First-principles data

Calculations on a substitutional Pb impurity at the Bi site in bismuthinite (Bi2S3) (4c lattice site at (0.01, 0.25, 0.17) in reduced coordinates) with DD-RSH-CAM (remark: further charges may be stable) yield a transition level ε(+3/+1) measured from the VBM of 0.39 eV, a transition level ε(+3/+1) measured down from the CBM of 1.54 eV, a transition level ε(+1/−1) measured from the VBM of 0.83 eV and a transition level ε(+1/−1) measured down from the CBM of 1.10 eV. Calculations on interstitial Li in monoclinic HfO2 in P21/c with r²SCAN (remark: some electrons of Li_i(-1) may be the host's own) yield a transition level ε(+1/−1) measured from the VBM of 4.61 eV. With r2SCAN with HSE06 band edges, we obtain for an In vacancy defect in In3PO4 in P63, #173 a transition level ε(0/−1) measured from the VBM of 0.02 eV and a transition level ε(0/−1) measured down from the CBM of 1.17 eV. Calculations on interstitial H in BeCdSn2As4 in I-4, #82 with r2SCAN+rVV10 with HSE06 band edges yield a transition level ε(+1/−1) measured from the VBM of 0.63 eV and a transition level ε(+1/−1) measured down from the CBM of 0.21 eV.